Computed values

PBEsol ΔSCF on r2SCAN+rVV10 geometries run on bare Co(0001), N atom (bonded to N and O, and to Co of the surface) of intact adsorbed N2O, coverage 1.19 per nm² (remark: at best metastable, as a reacted form is lower) finished: N 1s binding energy (referenced to the Fermi level, calibrated to one measured line) = 399.40 eV
HISS run on Zn_Hf near the a-HfO2/a-InGaZnO4 interface, 2.6 Å deep in the a-HfO2 layer measured from interface 2, bonded to 6 O (remark: one site in one model; a metastable level in HSE06; includes a wider rearrangement of the stack; involves a charge at which the stack's own anions bond to each other; not converged with the cell's size; the same calculation in HSE06 missed its lab check) finished: (+1/0) charge transition level above the a-InGaZnO4 VBM = 2.30 eV
PBEsol ΔSCF on r2SCAN+rVV10 geometries run on trimethylsilylated α-cristobalite SiO2(101) (2.4 OSiMe3/nm², 2.4 OH/nm²), N atom (in a molecule with no bond to the surface; bonded to 2 C and Zr; one of 4 alike) of intact adsorbed Zr(NMe2)4, surface coverage 0.61 nm⁻² (remark: its lab check passed, but had no case like this; one of several forms of this termination) finished: binding energy Eb of the nitrogen 1s level with respect to the vacuum level of the surface without adsorbates (calibrated to one measured line) = 402.18 eV
harmonic transition-state theory on optB88-vdW//rev-vdW-DF2 run on loss of one H atom from adsorbed Si3H8 to the Si/Ti-terminated Ti5Si3(0001) surface, leaving SiH3SiH2SiH2* and H* (remark: the same calculation in rev-vdW-DF2 missed its lab check on barriers; the program warned about an electronic state; an adsorbate has partly split; it probably has a faster way to split) finished: log10 of the site-normalized backward rate constant in s⁻¹ at unit coverages, 300 °C = -3.4
r2SCAN+rVV10 run on amorphous Si3N4 surface terminated with 4.3 NH2 and 4.3 NH per nm², etch step (*N)Si(OH)3 + H2O(g) + H2O(g) → *NH + H2O(g) + Si(OH)4(g) (H2O breaking the last Si-N back bond, with a second H2O as the proton's relay; once the site has reacted with 2 H2O), Si center with bond distances of 1.63, 1.64 and 1.64 Å to O and 1.71 Å to N before reaction, 1.71 Å bond cleaved, 1.16 nm² simulation cell (remark: one patch of a glass that a learned potential made; one site of one small amorphous model; the surface is metastable, as it has a lower form) finished: highest occupied level of the slab relative to the vacuum level before reaction = -5.04 eV, vacuum-referenced lowest unoccupied eigenvalue of the slab prior to the step = -1.06 eV, Δμz per cell (TS − initial surface, z pointing out of the surface) = -0.09 e Å, Hirshfeld charge at the saddle point on the N atom taking part in the reaction = -0.26 e
r2SCAN+rVV10 run on HfO2 in the antipolar Pbca structure with a cation-site Ce doping level of 12.5%, polar-phase (111) in-plane lattice, ε∥ = +2%, this phase in its lowest-energy epitaxial orientation, single quasirandom Hf28Ce4O64 supercell finished: average Bader charge of Ce = 2.41 e, average Bader charge of Hf = 2.73 e, average Bader charge of O = -1.35 e
DD-PBE0 on HSE06 geometries run on HfO2 (space group No. 29), aluminum–aluminum complex (Al_Hf–Al_Hf), defect charge -1, electron spin 1/2, point symmetry ~C1 (remark: this charge is never the stable one; the electron may be partly the host's own) finished: summed spin population Σρ(Al) = -0.01 electrons, summed spin population Σρ(Hf) = -0.01 electrons, summed spin population Σρ(O) = 1.02 electrons
DFT-r2SCAN run on MgO, diffusion of interstitial gold, path: the lowest for long-range travel, charge -1 (remark: not checked against measurements) finished: migration energy barrier = 0.99 eV
DFT-r2SCAN run on GaN, zinc–cadmium complex (Zn_Ga–Cd_Ga), net magnetization 1 μB (q = -1), 0 μB (q = -2), metastable geometry for q = -2 (remark: the pair isn't bound at some charges; from an extrapolated curve; such barriers missed their lab check, and real ones can be far lower) finished: hole capture barrier Eb (classical, CCD, initial charge state q = -2) = 0.47 eV
DFT-r2SCAN run on amorphous 1:1:4 indium-gallium-zinc oxide, O atom (of those within 4 Å) whose 1s level changes most at an O vacancy (charge 0) (remark: such values missed their lab check; a learned potential made the glass; some sites may ionize in a larger cell; some sites include a lasting rearrangement of the glass) finished: mean absolute nuclear quadrupole coupling constant C_Q of oxygen-17 across 25 sites = 2.89 MHz, lower end of the range of ¹⁷O C_Q magnitudes across 25 sites = 1.03 MHz, largest absolute ¹⁷O quadrupole coupling constant C_Q among 25 sites = 5.45 MHz, spread (1 s.d.) in the absolute value of the nuclear quadrupole coupling constant C_Q of ¹⁷O among 25 sites = 1.19 MHz, mean magnitude of the ¹⁷O quadrupolar coupling constant C_Q over the 5 sites coordinated by 1 Ga and 3 Zn = 2.28 MHz, mean magnitude of the ¹⁷O quadrupolar coupling constant C_Q over the 3 sites coordinated by 2 In and 2 Zn = 2.54 MHz
r2SCAN+rVV10 run on Re_3 on single-layer MoSe2 (remark: this method missed its lab check; reactions weren't searched for, so a lower one may exist) finished: energy of the configuration with broken surface bonds relative to the lowest-energy intact one = -2.49 eV
DD-r2SCAN run on beta-Ga2O3 (space group C2/m), Re on Ga's site, on the Ga site with 4 O neighbours at a mean 1.84 Å, net spin 0 μB at charge +4 and 1 μB at charge +3, in a metastable form at charge +3 (remark: such values missed their lab check) finished: Franck–Condon relaxation energy in charge state +4 after a vertical transition from charge state +3 = 1.35 eV, Franck–Condon relaxation energy in charge state +3 after a vertical transition from charge state +4 = 1.73 eV
DFT-r2SCAN run on Ge, tin–phosphorus complex (Sn_Ge–P_Ge), at the measured lattice, charge +1, C3v symmetry, local vibrational mode: the 2nd highest of 2 finished: fraction of the mode's kinetic energy localized on the defect's P atom = 0.81, squared amplitude of the normalized mass-weighted eigenvector on a Sn atom 2.57 Å from the defect P = 0.06, maximum kinetic energy distribution (KED) fraction among the 3 germanium atoms 2.41 Å from the defect's phosphorus = 0.04, squared amplitude of the normalized mass-weighted eigenvector on a Ge atom 2.41 Å from the defect P, 2nd largest of 3 such values = 0.03, mode KE fraction on one Ge at 2.41 Å from defect P (3rd highest of 3 values) = 0.02, tilt of the defect P atom's oscillation direction away from ⟨111⟩ = 7 deg
optB88-vdW//rev-vdW-DF2 run on the reaction Al(CH3CH(CH2)CH3)2* + ZrCpCl3* → Al(CH3CH(CH2)CH3)2Cl* + ZrCpCl2* on Al-terminated D023-ZrAl3(110) (remark: the same calculation in rev-vdW-DF2 missed its lab check; only an estimate, as no saddle converged) finished: activation barrier with respect to the separately adsorbed reactants = 0.31 eV
a mean-field microkinetic model on optB88-vdW//rev-vdW-DF2 (worse than guessing on published processes) run on thermal atomic layer deposition of Mo2N from MoCl5 followed by NH3 and then H2 on the Mo/N-terminated (001) surface of β-Mo2N, doses: 10 Pa for 2 s then 100 Pa for 10 s then 100 Pa for 10 s, with 5 s purges (remark: this model missed its lab check; the model lacks some of a nitride's states, so a lack of growth may be false; saturation is unsure, as dense layers rebuild the surface; no growth of Mo2N; that may be false, as this functional puts deposition too far uphill) finished: net growth per cycle of molybdenum at a deposition temperature of 400 °C = 0.00 atoms/nm², net growth per cycle of nitrogen at a deposition temperature of 400 °C = 0.00 atoms/nm²
rev-vdW-DF2 run on reaction Cu(P(CH3)3)(acac)* → Cu(P(CH3)3)* + acac* on Al-terminated θ-CuAl2(001) precovered with 16.4 H per nm², 1.83 nm² cell, acac: acetylacetonate (remark: this method missed its lab check on clean surfaces' barriers; the surface itself rearranges; a bond is so stretched that an adsorbate may be little more than its pieces; the layer rearranges into a higher form than its reference, and a lower one may exist; an adsorbed state may be short-lived; it may split as it lands; may include a further rebuilding of the surface; further bonds break past the saddle) finished: activation barrier relative to the adsorbed reactant = 0.13 eV
PBEsol ΔSCF on r2SCAN+rVV10 geometries run on bare NiSi(010), in the setting Pnma, whose b is the shortest axis, C atom (bonded to H and 2 C; one of 2 alike) of intact adsorbed RuCp2, coverage 0.89 per nm² (remark: not checked against measurements; the thin slab distorts; the surface is metastable, as it has a lower form; partly dissociated, with a bond stretched by over 18%) finished: C 1s core-level shift relative to C bonded to H, 2 C and Ru in gas-phase RuCp2 (adsorbate-free surface's work function added) = -1.26 eV
transition-state theory on PBEsol with r2SCAN+rVV10's prefactor run on Cr/Ag(111) (single adatom, B step, triangular microfacet) (remark: the same calculation in r2SCAN+rVV10 missed its lab check on barriers) finished: jump rate per path parallel to the step at its foot, 25 °C = 4.1e+07 s⁻¹, jump rate per path parallel to the step at its foot, 100 °C = 3.6e+08 s⁻¹, jump rate per path parallel to the step at its foot, 250 °C = 4.2e+09 s⁻¹, jump rate per path parallel to the step at its foot, 400 °C = 1.7e+10 s⁻¹
DFT-r2SCAN run on BAs (space group F-43m), in biaxial tension in (110), equal strains in the plane, free along its normal finished: true stress averaged over the two in-plane directions at ε_biax = 12% = 25.6 GPa, true stress averaged over the two in-plane directions at ε_biax = 14% = 26.8 GPa, true stress averaged over the two in-plane directions at ε_biax = 16% = 27.2 GPa, true stress averaged over the two in-plane directions at ε_biax = 18% = 27.0 GPa, true stress averaged over the two in-plane directions at ε_biax = 20% = 26.0 GPa
r2SCAN ΔSCF run on amorphous 4:1:1 indium-gallium-zinc oxide, O atom (of those within 4 Å) whose 1s level changes most at an O vacancy holding one H (charge -1; with two electrons trapped on metals) (remark: not checked against measurements; a learned potential made the glass; most sites may ionize in a larger cell; some sites aren't minima in HSE06; some sites include a lasting rearrangement of the glass; most sites are probably less stable than at charge +1) finished: 1-standard-deviation spread of the O 1s XPS chemical shift over 23 sites = 0.52 eV
optB86b-vdW run on monolayer GaSe on a polar monolayer of α-In2Se3-type In2Te3, 2×2 on √3×√3 cells, rotated by 30°, the polar layer strained to fit, the polar layer's dipole away from GaSe, which lies on its sixfold side (remark: not checked against measurements) finished: step in the planar-averaged electrostatic potential, upper vacuum minus lower = -0.744 V
DFT-r2SCAN run on in-plane diffusion of Al in the Σ3 (112)/[1-10] symmetric tilt GB of BCC Mo (remark: this method missed its lab check) finished: segregation energy, E_seg, with respect to the most stable bulk site in Mo (negative for attraction) = -0.03 eV
HSE06 ΔSCF on r2SCAN geometries run on baddeleyite (ZrO2), tantalum–lanthanum complex (Ta_Zr–La_Zr), charge 0, atom: Ta with 7 O at 1.94 to 2.24 Å, part of the defect (remark: such values missed their lab check, which had only other elements; the frozen core may make Ta's shifts 10 to 20% too large) finished: Ta 4f binding energy minus that of tantalum substituting for zirconium in charge state +1 = -0.32 eV
one-shot HSE06 on r2SCAN+rVV10 orbitals and geometries run on unsupported 6-cation-layer HfO2 (111) slab cleaved from the monoclinic P21/c phase, 2 substitutional Y (Hf site, second cation layer) and 1 V_O per 49 Å² supercell, clean slab (remark: not checked against measurements; the k-mesh can miss a band edge) finished: ionization energy (IE) on the side nearer the dopant atoms = 7.09 eV, IE (face away from the dopants) = 7.93 eV, surface electron affinity on the side of the slab closer to the dopants = 2.18 eV, electron affinity of the far surface = 3.01 eV, calculated electronic band gap (counting any surface states) = 4.92 eV
r2SCAN+rVV10 run on β-ZrF4(100) with one extra ZrF4 unit, reaction Zr(NH2)* + 3 F* → ZrF3(NH2)(g) at the added Zr atom (originally bonded to 6 F), surface area of 1.54 nm² per cell (remark: not checked against measurements) finished: etch product desorption energy = 2.54 eV
r2SCAN with semicore states run on amorphous gallium-zinc oxide (5:1 Ga:Zn), O atom (bonded to 2 Ga and 1 Zn at 1.84 to 2.11 Å), quenched, defect-free, sample ID 4 (remark: such values missed their lab check; a learned potential made the glass) finished: ¹⁷O NMR quadrupolar coupling parameter C_Q = 3.79 MHz
DFT-r2SCAN run on MoP (space group No. 187), interstitial nitrogen atom, N2 partial pressure of 1 bar, provided no compound precipitates (remark: not checked against measurements) finished: base-10 logarithm of the solid solubility of nitrogen at 100 °C in atoms per matrix atom = -38.7, base-10 logarithm of the solid solubility of nitrogen at 400 °C in atoms per matrix atom = -23.6, base-10 logarithm of the solid solubility of nitrogen at 800 °C in atoms per matrix atom = -16.5
ωB97M-V/C-PCM//B3LYP-D4 run on aqueous Ge-O scission with H3PO4 as the etching species (Ge(OH)3-OSiH3 cluster for SiGe oxide), associative attack at 1 molar etchant, with 4 more water molecules included explicitly (remark: this method missed its lab check) finished: Gibbs free energy of association of the separated reactants into the reactant complex at 25 °C = 33.3 kJ mol⁻¹, free energy of the Ge–O bond-forming transition state TS1 relative to the isolated reactants at 25 °C = 41.9 kJ mol⁻¹, relative Gibbs energy of intermediate 1 (adduct, 25 °C, separated reactants = 0) = 20.6 kJ mol⁻¹, Gibbs free energy of the second transition state (H transfer) relative to the separated reactants at 25 °C = 44.6 kJ mol⁻¹, Gibbs energy ΔG of the 2nd intermediate (addition complex) relative to the infinitely separated reactants at 25 °C = 42.9 kJ mol⁻¹, G(TS3, Ge-O breaking) − ΣG(isolated reactants) at 25 °C = 52.2 kJ mol⁻¹
PBE0-D3(BJ)//ωB97X-D3(BJ) run on gas-phase dissociation SeMe(OSiMe3) → Se(OSiMe3) + CH3 (remark: not checked against measurements) finished: bond strength (BDE, 0 K) = 2.54 eV
r2SCAN+rVV10 run on H/1T-ZrS2 monolayer (single adatom) (remark: may depend on the cell and k-mesh) finished: d(ad–S), shortest, most stable site = 1.34 Å, vertical adatom height in the most favourable adsorption site, referenced to the clean surface's outermost atom = 1.27 Å, q_Bader at the most stable adsorption site = 0.07 e, adatom spin moment magnitude (Hirshfeld) at the preferred adsorption site = 0.00 Bohr magnetons
r2SCAN+rVV10 run on (110) NiF2, reaction Ni* + 2 F* + 2 pyridine(g) → Ni vacancy + NiF2(py)2(g) (py = pyridine) at a top Ni atom (originally bonded to 5 F), surface area of 1.20 nm² per cell (remark: not checked against measurements; a structure isn't fully relaxed; another spin state is close in energy) finished: overall reaction energy per atom removed = 2.70 eV
transition-state theory on r2SCAN+rVV10 run on non-crystalline TiSi2O6, one H2O molecule (remark: not checked against measurements; a learned potential made the glass; uncertain by an order of magnitude or more; a real film may be far more permeable; in some cells one of the path's saddles is unconfirmed, so the barrier may be too low, or a lower path may be missing) finished: log10 permeability in mol/(m s Pa) at 200 °C (dilute-gas limit, median of 5 cells) = -17.2, log10 permeability in mol/(m s Pa) at 400 °C (dilute-gas limit, median of 5 cells) = -16.8, log10 permeability in mol/(m s Pa) at 900 °C (dilute-gas limit, median of 5 cells) = -16.2